First-principles data

formula & case & method & remark & result \\
\hline
a-SiBCN containing 8 at.% H (Si$_{28}$B$_{24}$N$_{54}$C$_8$H$_{10}$ cell) & one CH4 molecule, solute at rest in its lowest-energy site in one amorphous cell, centred 2.42 Å from the nearest atom of the solute-free host, minimum solute–host separation r(H–H) = 2.20 Å & r²SCAN+rVV10 & the glass is a bond-switching model; for the intact gas, which may also react with the glass & highest harmonic vibrational wavenumber of the guest in the rigid glass 3120 1/cm; guest harm. vib. freq. (2nd highest, glass fixed) 3110 1/cm; harmonic vibrational frequency of the guest's 3rd highest mode with the glass atoms frozen 3100 1/cm; harmonic wavenumber ν̃ of the 4th highest guest mode in a rigid glass matrix 2980 1/cm; harmonic wavenumber ν̃ of the 5th highest guest mode in a rigid glass matrix 1540 1/cm; harmonic wavenumber ν̃ of the 6th highest guest mode in a rigid glass matrix 1540 1/cm \\
SiO$_2$ glass & one CH4 molecule, solute at rest in its lowest-energy site in one amorphous cell, centred 3.38 Å from the nearest atom of the solute-free host, minimum solute–host separation r(H–O) = 2.82 Å & r²SCAN+rVV10 & a learned potential made the glass & harmonic wavenumber ν̃ of the 7th highest guest mode in a rigid glass matrix 1320 1/cm; harmonic wavenumber ν̃ of the 8th highest guest mode in a rigid glass matrix 1310 1/cm; harmonic wavenumber ν̃ of the 9th highest guest mode in a rigid glass matrix 1310 1/cm; harmonic wavenumber ν̃ of the 10th highest guest mode in a rigid glass matrix 140 1/cm; harmonic wavenumber ν̃ of the 11th highest guest mode in a rigid glass matrix 130 1/cm; harmonic wavenumber ν̃ of the 12th highest guest mode in a rigid glass matrix 100 1/cm \\
non-crystalline SiC hydrogenated to 42 at.% H (cell formula Si$_{40}$C$_{44}$H$_{60}$) & one CO2 molecule, at the TS, bottleneck of one cell, d(center–nearest atom) = 1.48 Å in the unperturbed host, guest–host d$_{min}$ = 2.00 Å for C···H & r²SCAN+rVV10 & the glass is a bond-switching model; for the intact gas, which may also react with the glass & harmonic wavenumber ν̃ of the 7th highest guest mode in a rigid glass matrix 160 1/cm; harmonic wavenumber ν̃ of the 8th highest guest mode in a rigid glass matrix 150 1/cm \\
a-SiOC (9 at.% C, H-free, Si$_{42}$C$_{10}$O$_{64}$ supercell) & one CH4 molecule, transition-state structure in the ring of 7 Si and 7 O forming one cell's limiting constriction, whose centre lies 2.31 Å from the nearest atom of the undistorted network, shortest contact 2.12 Å from guest H to host O & r²SCAN+rVV10 & the glass is a bond-switching model & harmonic wavenumber ν̃ of the 7th highest guest mode in a rigid glass matrix 1360 1/cm; harmonic wavenumber ν̃ of the 8th highest guest mode in a rigid glass matrix 1350 1/cm; harmonic wavenumber ν̃ of the 9th highest guest mode in a rigid glass matrix 1330 1/cm; harmonic wavenumber ν̃ of the 10th highest guest mode in a rigid glass matrix 510 1/cm; harmonic wavenumber ν̃ of the 11th highest guest mode in a rigid glass matrix 460 1/cm; harmonic wavenumber ν̃ of the 12th highest guest mode in a rigid glass matrix 430 1/cm \\
amorphous phosphosilicate with a 1:8 phosphorus-to-silicon atom ratio (represented by Si$_{32}$P$_4$O$_{74}$) & one CO2 molecule, solute at rest in its lowest-energy site in one amorphous cell, centred 2.86 Å from the nearest atom of the solute-free host, minimum solute–host separation r(C–O) = 2.83 Å & r²SCAN+rVV10 & the glass is a bond-switching model & highest harmonic vibrational wavenumber of the guest in the rigid glass 2410 1/cm; guest harm. vib. freq. (2nd highest, glass fixed) 1350 1/cm; harmonic vibrational frequency of the guest's 3rd highest mode with the glass atoms frozen 640 1/cm; harmonic wavenumber ν̃ of the 4th highest guest mode in a rigid glass matrix 630 1/cm; harmonic wavenumber ν̃ of the 5th highest guest mode in a rigid glass matrix 110 1/cm; harmonic wavenumber ν̃ of the 6th highest guest mode in a rigid glass matrix 100 1/cm \\
porous organosilicate glass (SiCOH) with two methyl groups to three Si (modelled as Si27C18O45H54) & one Ne atom, at one cell's bottleneck, centred 2.69 Å from the nearest atom of the undisturbed glass, closest contact Ne to H 2.71 Å, at the transition state & r²SCAN+rVV10 & the glass is a bond-switching model; a lower path may be missing; the top is approximate, as no saddle converged & highest harmonic vibrational wavenumber of the guest in the rigid glass 30 1/cm \\
hydrogenated amorphous carbon (a-C:H) with 36% H (modelled as C96H54) & one CO molecule, at one cell's bottleneck, in a ring of 21 C atoms, centred 1.32 Å from the nearest atom of the undisturbed glass, closest contact O to H 2.03 Å, at the transition state & r²SCAN+rVV10 & the glass is a bond-switching model; for the intact gas, which may also react with the glass & highest harmonic vibrational wavenumber of the guest in the rigid glass 2090 1/cm; guest harm. vib. freq. (2nd highest, glass fixed) 320 1/cm; harmonic vibrational frequency of the guest's 3rd highest mode with the glass atoms frozen 260 1/cm; harmonic wavenumber ν̃ of the 4th highest guest mode in a rigid glass matrix 170 1/cm; harmonic wavenumber ν̃ of the 5th highest guest mode in a rigid glass matrix 160 1/cm \\
Si$_{46}$N$_{32}$C$_{26}$H$_{28}$ model of a-SiCN:H at 21 at% H & one CH4 molecule, solute at rest in its lowest-energy site in one amorphous cell, centred 1.74 Å from the nearest atom of the solute-free host, minimum solute–host separation r(H–H) = 2.13 Å & r²SCAN+rVV10 & the glass is a bond-switching model; bonds of the glass change; for the intact gas, which may also react with the glass; counted from a lower form of the glass & harmonic wavenumber ν̃ of the 13th highest guest mode in a rigid glass matrix 150 1/cm; harmonic wavenumber ν̃ of the 14th highest guest mode in a rigid glass matrix 110 1/cm; harmonic wavenumber ν̃ of the 15th highest guest mode in a rigid glass matrix 90 1/cm \\
GeS$_2$ glass & one He atom, at the TS, bottleneck of one cell, d(center–nearest atom) = 2.49 Å in the unperturbed host, guest–host d$_{min}$ = 2.69 Å for He···S & r²SCAN+rVV10 & a learned potential made the glass & highest harmonic vibrational wavenumber of the guest in the rigid glass 370 1/cm; guest harm. vib. freq. (2nd highest, glass fixed) 260 1/cm \\
SiOₓ (amorphous, x = 1.75, cell formula Si$_{40}$O$_{70}$) & one Ar atom, solute at rest in its lowest-energy site in one amorphous cell, centred 3.2 Å from the nearest atom of the solute-free host, minimum solute–host separation r(Ar–O) = 3.25 Å & r²SCAN+rVV10 & the glass is a bond-switching model & highest harmonic vibrational wavenumber of the guest in the rigid glass 80 1/cm; guest harm. vib. freq. (2nd highest, glass fixed) 50 1/cm; harmonic vibrational frequency of the guest's 3rd highest mode with the glass atoms frozen 20 1/cm \\
amorphous SiN:H containing 20 at.% hydrogen (modeled as Si$_{44}$N$_{62}$H$_{26}$) & one CH4 molecule, solute at rest in its lowest-energy site in one amorphous cell, centred 2.1 Å from the nearest atom of the solute-free host, minimum solute–host separation r(H–H) = 1.76 Å & r²SCAN+rVV10 & the glass is a bond-switching model & harmonic wavenumber ν̃ of the 13th highest guest mode in a rigid glass matrix 240 1/cm; harmonic wavenumber ν̃ of the 14th highest guest mode in a rigid glass matrix 190 1/cm; harmonic wavenumber ν̃ of the 15th highest guest mode in a rigid glass matrix 140 1/cm \\
Si$_{36}$N$_{22}$C$_{28}$H$_{54}$ model of a-SiCN:H at 39 at% H & one CO2 molecule, solute at rest in its lowest-energy site in one amorphous cell, centred 2.77 Å from the nearest atom of the solute-free host, minimum solute–host separation r(O–H) = 2.52 Å & r²SCAN+rVV10 & the glass is a bond-switching model; for the intact gas, which may also react with the glass & highest harmonic vibrational wavenumber of the guest in the rigid glass 2400 1/cm; guest harm. vib. freq. (2nd highest, glass fixed) 1350 1/cm; harmonic vibrational frequency of the guest's 3rd highest mode with the glass atoms frozen 640 1/cm; harmonic wavenumber ν̃ of the 4th highest guest mode in a rigid glass matrix 630 1/cm; harmonic wavenumber ν̃ of the 5th highest guest mode in a rigid glass matrix 100 1/cm; harmonic wavenumber ν̃ of the 6th highest guest mode in a rigid glass matrix 80 1/cm \\
HfSiO$_4$ glass & one H2O molecule, solute at rest in its lowest-energy site in one amorphous cell, centred 2.52 Å from the nearest atom of the solute-free host, minimum solute–host separation r(H–O) = 2.16 Å & r²SCAN+rVV10 & a learned potential made the glass; for the intact gas, which may also react with the glass & harmonic wavenumber ν̃ of the 7th highest guest mode in a rigid glass matrix 290 1/cm; harmonic wavenumber ν̃ of the 8th highest guest mode in a rigid glass matrix 180 1/cm; harmonic wavenumber ν̃ of the 9th highest guest mode in a rigid glass matrix 70 1/cm \\
methylated silica glass (SiCOH) with three Si atoms per methyl group (simulation cell Si$_{30}$C$_{10}$O$_{55}$H$_{30}$) & one H2 molecule, at one cell's bottleneck, in a ring of 11 Si and 11 O atoms, centred 1.76 Å from the nearest atom of the undisturbed glass, closest contact H to H 2.01 Å, at the transition state & r²SCAN+rVV10 & the glass is a bond-switching model & highest harmonic vibrational wavenumber of the guest in the rigid glass 4450 1/cm; guest harm. vib. freq. (2nd highest, glass fixed) 670 1/cm; harmonic vibrational frequency of the guest's 3rd highest mode with the glass atoms frozen 380 1/cm; harmonic wavenumber ν̃ of the 4th highest guest mode in a rigid glass matrix 260 1/cm; harmonic wavenumber ν̃ of the 5th highest guest mode in a rigid glass matrix 120 1/cm \\
Si$_{52}$N$_{56}$H$_{16}$ supercell representing Si-rich amorphous SiN:H with 13 at% H & one H2O molecule, at one cell's bottleneck, in a ring of 8 Si and 6 N atoms, centred 1.73 Å from the nearest atom of the undisturbed glass, closest contact H to H 1.19 Å, at the transition state & r²SCAN+rVV10 & the glass is a bond-switching model; for the intact gas, which may also react with the glass & harmonic wavenumber ν̃ of the 7th highest guest mode in a rigid glass matrix 580 1/cm; harmonic wavenumber ν̃ of the 8th highest guest mode in a rigid glass matrix 440 1/cm \\
fluorosilicate glass (SiOF) with 7% F (modelled as Si36F8O68) & one HCl molecule, at one cell's bottleneck, in a ring of 11 Si and 11 O atoms, centred 1.74 Å from the nearest atom of the undisturbed glass, closest contact H to O 1.82 Å, at the transition state & r²SCAN+rVV10 & the glass is a bond-switching model & highest harmonic vibrational wavenumber of the guest in the rigid glass 2740 1/cm; guest harm. vib. freq. (2nd highest, glass fixed) 580 1/cm; harmonic vibrational frequency of the guest's 3rd highest mode with the glass atoms frozen 380 1/cm; harmonic wavenumber ν̃ of the 4th highest guest mode in a rigid glass matrix 230 1/cm; harmonic wavenumber ν̃ of the 5th highest guest mode in a rigid glass matrix 140 1/cm \\
organosilica glass (SiCOH) with equimolar CH3 and Si (model composition Si$_{22}$C$_{22}$O$_{33}$H$_{66}$) & one NH3 molecule, solute at rest in its lowest-energy site in one amorphous cell, centred 2.46 Å from the nearest atom of the solute-free host, minimum solute–host separation r(H–O) = 2.27 Å & r²SCAN+rVV10 & the glass is a bond-switching model & harmonic wavenumber ν̃ of the 7th highest guest mode in a rigid glass matrix 260 1/cm; harmonic wavenumber ν̃ of the 8th highest guest mode in a rigid glass matrix 220 1/cm; harmonic wavenumber ν̃ of the 9th highest guest mode in a rigid glass matrix 150 1/cm; harmonic wavenumber ν̃ of the 10th highest guest mode in a rigid glass matrix 120 1/cm; harmonic wavenumber ν̃ of the 11th highest guest mode in a rigid glass matrix 100 1/cm \\
HfAl$_2$O$_5$ glass & one H2O molecule, at the TS, bottleneck of one cell, d(center–nearest atom) = 1.72 Å in the unperturbed host, guest–host d$_{min}$ = 1.45 Å for H···O & r²SCAN+rVV10 & a learned potential made the glass; bonds of the glass change; for the intact gas, which may also react with the glass; the gas reacts beyond the saddle & harmonic wavenumber ν̃ of the 7th highest guest mode in a rigid glass matrix 430 1/cm; harmonic wavenumber ν̃ of the 8th highest guest mode in a rigid glass matrix 410 1/cm \\
Si$_2$N$_2$O glass & one Ar atom, solute at rest in its lowest-energy site in one amorphous cell, centred 2.53 Å from the nearest atom of the solute-free host, minimum solute–host separation r(Ar–O) = 2.70 Å & r²SCAN+rVV10 & a learned potential made the glass & highest harmonic vibrational wavenumber of the guest in the rigid glass 190 1/cm; guest harm. vib. freq. (2nd highest, glass fixed) 160 1/cm; harmonic vibrational frequency of the guest's 3rd highest mode with the glass atoms frozen 140 1/cm \\
organosilicate glass (SiCOH) with CH2 as a quarter of its bridges (modelled as Si32C16O48H32) & one Ar atom, at one cell's bottleneck, centred 1.65 Å from the nearest atom of the undisturbed glass, closest contact Ar to H 2.33 Å, at the transition state & r²SCAN+rVV10 & the glass is a bond-switching model & highest harmonic vibrational wavenumber of the guest in the rigid glass 180 1/cm; guest harm. vib. freq. (2nd highest, glass fixed) 90 1/cm \\
amorphous SiOCN with 11% H (modelled as Si40O40N18C10H14) & one Xe atom, at one cell's lowest site, centred 2.82 Å from the nearest atom of the undisturbed glass, closest contact Xe to H 2.84 Å, at rest & r²SCAN+rVV10 & the glass is a bond-switching model & highest harmonic vibrational wavenumber of the guest in the rigid glass 80 1/cm; guest harm. vib. freq. (2nd highest, glass fixed) 60 1/cm; harmonic vibrational frequency of the guest's 3rd highest mode with the glass atoms frozen 40 1/cm \\
amorphous SiO$_2$ network averaging 1/6 OH group per Si atom (model stoichiometry Si$_{36}$O$_{75}$H$_6$) & one CO molecule, solute at rest in its lowest-energy site in one amorphous cell, centred 3.27 Å from the nearest atom of the solute-free host, minimum solute–host separation r(C–O) = 3.13 Å & r²SCAN+rVV10 & the glass is a bond-switching model & highest harmonic vibrational wavenumber of the guest in the rigid glass 2190 1/cm; guest harm. vib. freq. (2nd highest, glass fixed) 140 1/cm; harmonic vibrational frequency of the guest's 3rd highest mode with the glass atoms frozen 90 1/cm; harmonic wavenumber ν̃ of the 4th highest guest mode in a rigid glass matrix 80 1/cm; harmonic wavenumber ν̃ of the 5th highest guest mode in a rigid glass matrix 70 1/cm; harmonic wavenumber ν̃ of the 6th highest guest mode in a rigid glass matrix 50 1/cm \\
hydrogenated amorphous silicon, with 10% H (modelled as H12Si108) & one NO molecule, at one cell's lowest site, centred 2.51 Å from the nearest atom of the undisturbed glass, closest contact N to H 2.36 Å, at rest & r²SCAN+rVV10 & a learned potential made the glass; the search can miss sites where the gas takes an electron or reacts; for the intact gas, which may also react with the glass & highest harmonic vibrational wavenumber of the guest in the rigid glass 1910 1/cm; guest harm. vib. freq. (2nd highest, glass fixed) 150 1/cm; harmonic vibrational frequency of the guest's 3rd highest mode with the glass atoms frozen 110 1/cm; harmonic wavenumber ν̃ of the 4th highest guest mode in a rigid glass matrix 100 1/cm; harmonic wavenumber ν̃ of the 5th highest guest mode in a rigid glass matrix 70 1/cm; harmonic wavenumber ν̃ of the 6th highest guest mode in a rigid glass matrix 60 1/cm \\
amorphous Si4O5N2 & one He atom, at one cell's lowest site, centred 2.78 Å from the nearest atom of the undisturbed glass, closest contact He to O 2.80 Å, at rest & r²SCAN+rVV10 & a learned potential made the glass & highest harmonic vibrational wavenumber of the guest in the rigid glass 180 1/cm; guest harm. vib. freq. (2nd highest, glass fixed) 120 1/cm; harmonic vibrational frequency of the guest's 3rd highest mode with the glass atoms frozen 60 1/cm \\
Al$_2$O$_3$ glass & one H2O molecule, at the TS, bottleneck of one cell, d(center–nearest atom) = 1.7 Å in the unperturbed host, guest–host d$_{min}$ = 1.87 Å for H···O & r²SCAN+rVV10 & a learned potential made the glass; for the intact gas, which may also react with the glass; the gas reacts beyond the saddle; a lower path may be missing & highest harmonic vibrational wavenumber of the guest in the rigid glass 3640 1/cm; guest harm. vib. freq. (2nd highest, glass fixed) 3200 1/cm; harmonic vibrational frequency of the guest's 3rd highest mode with the glass atoms frozen 1380 1/cm; harmonic wavenumber ν̃ of the 4th highest guest mode in a rigid glass matrix 1370 1/cm; harmonic wavenumber ν̃ of the 5th highest guest mode in a rigid glass matrix 990 1/cm; harmonic wavenumber ν̃ of the 6th highest guest mode in a rigid glass matrix 500 1/cm \\
ZrO$_2$ glass & one N2 molecule, solute at rest in its lowest-energy site in one amorphous cell, centred 2.21 Å from the nearest atom of the solute-free host, minimum solute–host separation r(N–O) = 2.24 Å & r²SCAN+rVV10 & a learned potential made the glass; for the intact gas, which may also react with the glass & highest harmonic vibrational wavenumber of the guest in the rigid glass 2430 1/cm; guest harm. vib. freq. (2nd highest, glass fixed) 400 1/cm; harmonic vibrational frequency of the guest's 3rd highest mode with the glass atoms frozen 340 1/cm; harmonic wavenumber ν̃ of the 4th highest guest mode in a rigid glass matrix 260 1/cm; harmonic wavenumber ν̃ of the 5th highest guest mode in a rigid glass matrix 220 1/cm; harmonic wavenumber ν̃ of the 6th highest guest mode in a rigid glass matrix 130 1/cm \\
amorphous Zr2Al2O7 & one He atom, at one cell's lowest site, centred 2.18 Å from the nearest atom of the undisturbed glass, closest contact He to O 2.32 Å, at rest & r²SCAN+rVV10 & a learned potential made the glass & highest harmonic vibrational wavenumber of the guest in the rigid glass 530 1/cm; guest harm. vib. freq. (2nd highest, glass fixed) 360 1/cm; harmonic vibrational frequency of the guest's 3rd highest mode with the glass atoms frozen 160 1/cm \\
InGaZnO$_4$ glass & one H2O molecule, solute at rest in its lowest-energy site in one amorphous cell, centred 2.33 Å from the nearest atom of the solute-free host, minimum solute–host separation r(H–O) = 1.48 Å & r²SCAN+rVV10 & a learned potential made the glass; bonds of the glass change; for the intact gas, which may also react with the glass & harmonic wavenumber ν̃ of the 7th highest guest mode in a rigid glass matrix 430 1/cm; harmonic wavenumber ν̃ of the 8th highest guest mode in a rigid glass matrix 350 1/cm; harmonic wavenumber ν̃ of the 9th highest guest mode in a rigid glass matrix 150 1/cm \\
amorphous Nb2O5 & one H2 molecule, at one cell's bottleneck, in a ring of 6 Nb and 6 O atoms, centred 2.01 Å from the nearest atom of the undisturbed glass, closest contact H to O 2.27 Å, at the transition state & r²SCAN+rVV10 & a learned potential made the glass; bonds of the glass change & highest harmonic vibrational wavenumber of the guest in the rigid glass 4400 1/cm; guest harm. vib. freq. (2nd highest, glass fixed) 580 1/cm; harmonic vibrational frequency of the guest's 3rd highest mode with the glass atoms frozen 420 1/cm; harmonic wavenumber ν̃ of the 4th highest guest mode in a rigid glass matrix 330 1/cm; harmonic wavenumber ν̃ of the 5th highest guest mode in a rigid glass matrix 220 1/cm \\
BPSG (Si$_{28}$B$_6$P$_4$O$_{75}$ model, Si:B:P = 14:3:2) & one CO molecule, at one cell's bottleneck, in a ring of 5 Si, 1 B, 1 P and 7 O atoms, centred 2.26 Å from the nearest atom of the undisturbed glass, closest contact C to B 2.58 Å, at the transition state & r²SCAN+rVV10 & the glass is a bond-switching model & highest harmonic vibrational wavenumber of the guest in the rigid glass 2160 1/cm; guest harm. vib. freq. (2nd highest, glass fixed) 270 1/cm; harmonic vibrational frequency of the guest's 3rd highest mode with the glass atoms frozen 240 1/cm; harmonic wavenumber ν̃ of the 4th highest guest mode in a rigid glass matrix 170 1/cm; harmonic wavenumber ν̃ of the 5th highest guest mode in a rigid glass matrix 140 1/cm \\